tetragonal rutile stannic oxide, substitutional Au on the Sn site (Au(Sn)), charge -1, spin 1, about D2h symmetry, nucleus: Sn with 6 O at 2.02 to 2.07 Å, 3.72 Å from the atom with the most spin, mean of 4 alike | HSE06 (remark: the ground state is unsure; the isotropic part lacks core polarization) | isotropic component of the tin-119 hyperfine tensor: -16.7 MHz | anisotropic ¹¹⁹Sn hyperfine coupling constant b (A∥ = a + 2b): -2.75 MHz
m-hafnia, substitutional Nb on the Hf site complexed with substitutional Sr on the Hf site (Nb(Hf)–Sr(Hf)), q = -2, S = 1/2, approximately C1 symmetry | HSE06 | N↑ − N↓ summed over all Hf atoms: 0.04 electrons | N↑ − N↓ summed over all Nb atoms: 0.76 electrons | N↑ − N↓ summed over all O atoms: 0.20 electrons | N↑ − N↓ summed over all Sr atoms: 0.00 electrons
α-cristobalite SiO2(101) slab bearing 4.9 single silanols (≡Si-OH) per square nanometer of surface, band of the Si-O stretch of O bonded to Ga and Si (one mode per cell) at the reacting site after the step O-SiMe3* + GaMe3 → O-GaMe2* + SiMe4 (earlier: SiMe3(NMe2) binds at O-H and loses NMe2 as HNMe2), 1.6 nm² supercell | PBEsol (remark: not checked against measurements; the product may have lower forms) | per-cell infrared absorption intensity for light polarized normal to the surface: 150 km/mol
yttrium-doped AlN, hexagonal BN-like polymorph with planarity enforced, 33.3% cation-site doping, film constrained in plane to the (0001) net of the wurtzite phase, equibiaxial strain -1%, alloy modeled by one Al32Y16N48 SQS | HSE06 on r2SCAN+rVV10 geometries (remark: not checked against measurements) | ΔE vs. wurtzite film: 378.3 meV per formula unit
layered hexagonal (held flat) ZnO with Li on 4.17% of the cation sites and compensating vacancies on 2.08% of the O sites, stress-free, one quasi-random Zn46Li2O47 cell | r²SCAN (remark: not checked against measurements) | a-axis length: 3.428 angstrom | cell parameter c: 4.436 angstrom
fluorinated anatase TiO2(101), with 5.2 terminal F and 5.2 bridging F per nm², reacted SiH2I2 (split into FH2ISi (with F from the slab, with no bond to the surface) and I (on Ti)), coverage 0.86 per nm² | r2SCAN on r2SCAN+rVV10 geometries (remark: other products may be lower) | vacuum-level shift upon adsorption (vs. the adsorbate-free surface): -0.49 eV
the reaction Mo(PF3)2* → Mo(PF3)* + PF3* on Si-terminated Mo5Si3(110) | RPBE//rev-vdW-DF2 (remark: this method puts whole depositions too far uphill; a ligand is bound by another atom than usual) | energy of reaction with all species adsorbed separately: 0.58 eV
β-gallium(III) oxide, substitutional Li on the Ga site complexed with substitutional N on the O site (Li(Ga)–N(O)), charge 0, spin 1/2, on the O site with 3 Ga at a mean 1.91 Å and the Ga site with 6 O at a mean 2.00 Å, about C1 symmetry, nucleus: O with 3 Ga at 1.83 to 1.99 Å, 2.63 Å from the atom with the most spin | HSE06 | smallest-magnitude principal value of the ¹⁷O hyperfine tensor: -2.96 MHz | intermediate-magnitude principal value of the ¹⁷O hyperfine tensor: -3.24 MHz | principal component of A(¹⁷O) with the largest absolute value: -14.9 MHz | core correction A1c to the ¹⁷O Fermi-contact hyperfine coupling: 2.90 MHz
F-covered Si(100)-p(2×1) with all dimers doubly occupied (one F per dimer Si), Zr atom (bonded to 3 N and 5 C, and to F of the surface) of intact adsorbed ZrCp(NMe2)3, adsorbed at a surface density of 0.85 × 10¹⁴ per cm² | HSE06 ΔSCF on r2SCAN+rVV10 geometries (remark: not checked against measurements; at best metastable, as a reacted form is lower; less sure for a transition metal in a compound) | Zr 3d5/2 core-level binding-energy shift relative to Zr bonded to 3 N and 5 C in gaseous ZrCp(NMe2)3: 1.35 eV
beta-silicon nitride, substitutional B on the Si site complexed with substitutional C on the N site (B(Si)–C(N)), nitrogen site having 3 silicon neighbours, mean distance 1.73 Å, excess of spin-up over spin-down worth 1 μB at charge +1 and 0 μB at charge 0 | DD-r2SCAN (remark: from an extrapolated curve; such values missed their lab check) | Franck–Condon shift dFC in charge state +1, from the geometry of charge state 0: 2.15 eV | electron–phonon coupling strength (Huang–Rhys factor) in charge state +1, from the geometry of charge state 0: 39
tetragonal germania, substitutional Co on the Ge site (Co(Ge)), net spin moment: 0 μB for charge -1, 1 μB for charge -2, metastable defect configuration for charge -2 | r²SCAN (remark: a lower electronic state was found; one charge would lose its carrier to a band; such energies were too low in their lab check) | vertical optical ionization energy, electron to the conduction band, initial charge state -2: 0.18 eV | Eem for hole capture at q = -2 (vertical, if radiative): 2.33 eV
wurtzite aluminum nitride, substitutional Mo on the Al site (Mo(Al)), charge -1, spin 2, about C1 symmetry, nucleus: N with 3 Al at 1.82 to 1.84 Å and 1 Mo at 2.18 Å, 2.18 Å from the atom with the most spin | HSE06 | ¹⁴N HFC principal value Aii (lowest in magnitude): 0.50 MHz | principal component of A(¹⁴N) with the second-largest magnitude: 1.49 MHz | largest-magnitude principal value of the ¹⁴N hyperfine tensor: 1.99 MHz | core polarisation term of the ¹⁴N isotropic HFCC: -0.96 MHz
amorphous gallium zinc oxide with an atomic Ga:Zn ratio of 1:2, Zn atom (bonded to 4 O; 2.90 Å from the defect) at interstitial H (charge -1; as a hydroxyl; nearest metals Zn at 2.4 Å, Zn at 2.4 Å, Ga at 2.5 Å, Zn at 2.9 Å and Zn at 3.1 Å) | r²SCAN (remark: such values missed their lab check; a learned potential made the glass; metals trap two of the electrons, and in HSE06 such forms are almost never as stable as charge +1; includes a lasting rearrangement of the glass; the sign means little, as η is near 1) | electric quadrupole interaction constant C_Q(⁶⁷Zn): 19.1 MHz | electric-field-gradient (EFG) asymmetry η: 0.92
Nb5B6 (space group Cmmm, #65), top surface (111), transport within that plane at right angles to [10-1], monocrystalline, completely diffuse boundary scattering, cell chosen with a < b | r2SCAN + a Boltzmann size-effect model (remark: not checked against measurements; its bulk resistivity comes from a calculation that missed its lab check) | ρ(295 K) of a square wire, w = h = 5 nm: 33.4 μΩ cm | ρ(295 K) of a square wire, w = h = 10 nm: 22.7 μΩ cm | ρ(295 K) of a square wire, w = h = 20 nm: 17.2 μΩ cm
an extra Zn atom in amorphous WO3, charge +2, mean over cells' lowest sites | r²SCAN (remark: this method missed its lab check; a learned potential made the glass) | separation of the zinc atom from its closest neighbor: 1.92 angstrom
amorphous indium gallium zinc oxide with an atomic ratio of In:Ga:Zn = 3:2:1, In atom (bonded to 5 O; to 6 O without the defect; 3.70 Å from the defect) at an O vacancy holding two H (charge +2; as one H on metal and a hydroxyl; the missing O was bonded to 1 In, 1 Ga and 1 Zn; nearest metals Zn at 1.9 Å, Ga at 1.9 Å, In at 2.3 Å, Ga at 3.3 Å and In at 3.7 Å) | LAK on r2SCAN geometries (remark: such values missed their lab check, which had only other elements; a learned potential made the glass) | ¹¹⁵In C_Q: 131 MHz